{"formula": "Sn₂Pb₂STe₃", "sg": "P4mm", "xc": "DFT-r2SCAN", "E_onset (α = 10 μm⁻¹) [eV]": 1.140, "reflectance (589 nm) [%]": 59.20, "n at 589 nm": 5.167, "n at 193 nm": 1.186, "imaginary refractive index (193 nm)": 1.564}
{"formula": "La₂SeO₅", "sg": "Aem2", "xc": "r2SCAN+rVV10", "remark": "doubtful", "me* [m_0]": 2.85}
{"formula": "LiHg2InSe2S2", "sg": "P-4", "case": "+1% biaxial strain in the (001) plane", "xc": "mBEEF", "harmonic mean of the directional hole effective masses [m_0]": 0.457}
{"formula": "C₁₀H₁₆N₄O₄", "sg": "P2₁/c", "case": "at 1 GPa", "xc": "r2SCAN+D3(BJ)", "remark": "without LO-TO splitting", "highest-frequency Γ mode without LO–TO splitting [cm⁻¹]": 3241}